Formula	Space group	System	expt.	Method	Remark	Result
PbRu2ZrO6	No. 123	-	-	DFT (PBEsol)	-	minimum optical phonon frequency ω_min at the Γ point (imaginary modes negative) -295.9 cm⁻¹
ordered MgS0.5Se0.5	No. 166	-	-	DFT (PBEsol)	-	minimum optical phonon frequency ω_min at the Γ point (imaginary modes negative) 136.2 cm⁻¹
gallium arsenide	No. 186	with the lattice vectors of InAs	-	DFT (PBEsol)	-	minimum optical phonon frequency ω_min at the Γ point (imaginary modes negative) 61.82 cm⁻¹
Ni4SiGe3	I4mm	-	-	MACE-MPA-0 (machine-learned potential)	-	minimum optical phonon frequency ω_min at the Γ point (imaginary modes negative) 64.04 cm⁻¹
tetragonal BaO2	I4/mmm	-	-	DFT (PBEsol)	-	minimum optical phonon frequency ω_min at the Γ point (imaginary modes negative) 163.1 cm⁻¹
Au2Ga	No. 139	-	-	MACE-MPA-0 (machine-learned potential)	doubtful: it relaxed to a cell whose proportions differ from the given one's by over 8%	minimum optical phonon frequency ω_min at the Γ point (imaginary modes negative) 47.55 cm⁻¹
HgZnSeTe	R3m	+2% uniaxial strain along [11-20]	-	vdW-DF-cx	-	minimum optical phonon frequency ω_min at the Γ point (imaginary modes negative) 15.98 cm⁻¹
CaNiCl5	No. 15	-	-	PET-OMat-S (machine-learned potential)	-	minimum optical phonon frequency ω_min at the Γ point (imaginary modes negative) 25.70 cm⁻¹
TiAu2	I4/mmm	-	-	PET-OMat-S (machine-learned potential)	-	minimum optical phonon frequency ω_min at the Γ point (imaginary modes negative) 109.2 cm⁻¹
ordered Hf0.5Zr0.5	No. 187	under biaxial strain of +2% in the (0001) plane	-	SevenNet-l3i5 (machine-learned potential)	-	minimum optical phonon frequency ω_min at the Γ point (imaginary modes negative) 71.87 cm⁻¹
Ca2SnZrO6	Fm-3m	at 15 GPa	-	rigid-ion Morse (force field)	-	minimum optical phonon frequency ω_min at the Γ point (imaginary modes negative) -254.9 cm⁻¹
Al2NP	No. 160	-	-	vdW-DF-cx	-	minimum optical phonon frequency ω_min at the Γ point (imaginary modes negative) 146.3 cm⁻¹
3R-copper indium oxide	-	under biaxial strain of +2.25% in the (0001) plane	-	PET-OMAD-S (machine-learned potential)	-	minimum optical phonon frequency ω_min at the Γ point (imaginary modes negative) 116.8 cm⁻¹
wurtzite indium antimonide	-	under biaxial strain of -1% in the (11-20) plane	-	MACE-MPA-0 (machine-learned potential)	-	minimum optical phonon frequency ω_min at the Γ point (imaginary modes negative) 34.26 cm⁻¹
ordered Cd0.5Hg0.5S	No. 156	under biaxial strain of -1.2% in the (10-10) plane	-	DFT (PBEsol)	-	minimum optical phonon frequency ω_min at the Γ point (imaginary modes negative) 30.36 cm⁻¹
ZnSiN2	P3m1	+2% biaxial strain in the (11-20) plane	-	DFT (PBE)	-	minimum optical phonon frequency ω_min at the Γ point (imaginary modes negative) 163.8 cm⁻¹
ordered NbAs0.5P0.5	No. 44	under biaxial strain of -1% in the (001) plane	-	DFT (PBE)	-	minimum optical phonon frequency ω_min at the Γ point (imaginary modes negative) 156.1 cm⁻¹
YCuS2O8	No. 38	-	-	MACE-MPA-0 (machine-learned potential)	doubtful: it relaxed to a cell whose proportions differ from the given one's by over 8%	minimum optical phonon frequency ω_min at the Γ point (imaginary modes negative) 23.06 cm⁻¹
monoclinic NaOH	P21/m	+0.75% biaxial strain in the (010) plane	unstrained NaOH (orthorhombic, Cmcm): refractive index 1.457 (at 589 nm, least principal value)	DFT (PBEsol)	-	minimum optical phonon frequency ω_min at the Γ point (imaginary modes negative) -343.5 cm⁻¹; relative permittivity ε_r (electronic contribution, averaged over directions) 2.433; static refractive index n(0) averaged over directions 1.560
ordered Li3OCl0.5Br0.5	No. 123	under biaxial strain of -1% in the (001) plane	-	DFT (PBEsol)	-	minimum optical phonon frequency ω_min at the Γ point (imaginary modes negative) 114.8 cm⁻¹
ordered Sc0.2Ga0.4Al0.4N	No. 160	-	-	SevenNet-l3i5 (machine-learned potential)	-	minimum optical phonon frequency ω_min at the Γ point (imaginary modes negative) 64.52 cm⁻¹
Pb2FeNbO6	Pmm2	-	-	PET-OMat-S (machine-learned potential)	-	minimum optical phonon frequency ω_min at the Γ point (imaginary modes negative) 35.36 cm⁻¹
monoclinic hafnium oxide	-	-	HfO2 (monoclinic, P21/c): refractive index 1.88 (film, at 630 nm, sputtered 120 min, 410 nm thick, spectrophotometry); HfO2 (phase not stated): electronic permittivity 4 (refractive index squared)	DFT (PBEsol)	-	minimum optical phonon frequency ω_min at the Γ point (imaginary modes negative) 118.3 cm⁻¹; relative permittivity ε_r (electronic contribution, averaged over directions) 4.892; static refractive index n(0) averaged over directions 2.212
ZrTi6N7	No. 166	-	-	PET-OMAD-S (machine-learned potential)	-	minimum optical phonon frequency ω_min at the Γ point (imaginary modes negative) 100.3 cm⁻¹